Calculated properties

* intermetallic ScZrRuCu in F-43m: PBEsol (remark: doubtful) mean Fermi velocity 4.093 10⁵ m/s
* WRu2Cu in P4/mmm, on the lattice of WPt2Cu: WC (remark: doubtful) mean Fermi velocity 3.538 10⁵ m/s
* intermetallic Ni2AuIn in P4/mmm: AM05 (remark: doubtful) mean Fermi velocity 3.649 10⁵ m/s
* hcp Ir in P6_3/mmc: WC (remark: doubtful) mean Fermi velocity 5.273 10⁵ m/s
* L12 PtPd3, biaxially strained by -1% in the (001) plane: HSE06 (remark: doubtful) mean Fermi velocity 3.068 10⁵ m/s
* Sr2Ag in I4/mmm: HSE06 mean Fermi velocity 4.838 10⁵ m/s
* intermetallic InBi in P4/nmm, shear strain of +2.25% between the [100] and [001] directions: HSE06 mean Fermi velocity 7.200 10⁵ m/s, energy relative to the unstrained cell 1.410 meV/atom, shear stress 0.644 GPa
* intermetallic AuSn in I4/mmm: WC (remark: doubtful) mean Fermi velocity 11.19 10⁵ m/s
* ZrInSi2 in P4/mmm: r2SCAN (remark: doubtful) mean Fermi velocity 6.601 10⁵ m/s
* intermetallic RuPdGa2 in P4/mmm: r2SCAN (remark: doubtful) mean Fermi velocity 5.679 10⁵ m/s
* intermetallic MoNi in P2_1/m: LDA (remark: doubtful) mean Fermi velocity 3.372 10⁵ m/s
* indium selenide (In2Se) in P-3m1, using the In2Te cell parameters: r2SCAN (remark: doubtful) mean Fermi velocity 5.019 10⁵ m/s
* MgNbCo2 in P4/mmm, on the lattice of MgNbPt2: r2SCAN-L (remark: doubtful) mean Fermi velocity 2.944 10⁵ m/s
* Ba2GaAl in R3m, +4.5% biaxial strain in the (0001) plane: PBEsol (remark: doubtful) mean Fermi velocity 2.355 10⁵ m/s
* intermetallic BaAgCuZn in R3m: AM05 (remark: doubtful) mean Fermi velocity 5.776 10⁵ m/s
* ScO in P63/mmc: r2SCAN (remark: doubtful) mean Fermi velocity 3.692 10⁵ m/s
* intermetallic InZn2 in I4/mmm: rMS-RPBEl (remark: doubtful) mean Fermi velocity 15.12 10⁵ m/s
* 1T-SiTe2, using the AsTe2 cell parameters: LDA (remark: doubtful) mean Fermi velocity 8.535 10⁵ m/s
* Sr2RhGa in R3m: r2SCAN+SOC (remark: doubtful) mean Fermi velocity 4.135 10⁵ m/s
* intermetallic TaMoCo2 in Pmmm: LDA (remark: doubtful) mean Fermi velocity 3.624 10⁵ m/s
* intermetallic Ta2MoZn in P4/mmm: LDA (remark: doubtful) mean Fermi velocity 4.198 10⁵ m/s
* intermetallic Ru2AlCu in R-3m, using the Ru2NiCu cell parameters: HSE06 mean Fermi velocity 4.065 10⁵ m/s
* MgLa2Y in I-4m2: HSE06 mean Fermi velocity 2.855 10⁵ m/s
* intermetallic PdNi2Sn in P4/mmm: SCAN+rVV10 mean Fermi velocity 1.694 10⁵ m/s
* barium silver carbide (BaAgC2) in P4/mmm: LAK (remark: doubtful) mean Fermi velocity 2.225 10⁵ m/s
* thallium selenide (Tl2Se) in P-3m1, using the In2Se cell parameters: PBEsol+SOC (remark: doubtful) mean Fermi velocity 7.942 10⁵ m/s
* intermetallic CaLa2Ru in P4/mmm: PBEsol (remark: doubtful) mean Fermi velocity 2.378 10⁵ m/s
* Mg2LiNi in P4/mmm: HISS (remark: doubtful) mean Fermi velocity 7.146 10⁵ m/s
* Ru2RhPt in P2/m: PBEsol mean Fermi velocity 4.540 10⁵ m/s, shear modulus (Hill average) 185.5 GPa, Young's modulus (Hill average) 466.5 GPa, Drude plasma energy (mean over directions) 8.339 eV, resistivity times mean free path, ρλ (mean over directions) 4.117 10⁻¹⁶ Ω m², Poisson's ratio (Hill average) 0.257
* intermetallic NbGa in Cmcm: HSEsol mean Fermi velocity 4.890 10⁵ m/s
* intermetallic AgCuAl2 in R3m: HISS (remark: doubtful) mean Fermi velocity 8.797 10⁵ m/s
* intermetallic MoCu2Al in P2/m, using the TiCu2Al cell parameters: HSE06 (remark: doubtful) mean Fermi velocity 4.283 10⁵ m/s